Calculated properties

Formula & Symmetry & Functional & Formation energy from the elements [eV per atom] \\
\hline
CsAu3S2 & P-3m1 & DFT (PBEsol) & -0.45 \\